First-principles data

MgMn2Te4 (Fd-3m) by r2SCAN+rVV10 -> shear modulus μ 10.1 GPa, modulus of elasticity 28.3 GPa, negative ratio of transverse to axial strain 0.40, ρ_calc 5.34 g/cc, bulk modulus B 47.5 GPa, A^U 2.9
RhAg2Zn3 (Cmmm) by DFT-r2SCAN -> electric field gradient (EFG) V_zz at rhodium nuclei 4.03 ×10²¹ V/m², EFG asymmetry parameter η at the Rh site 0.09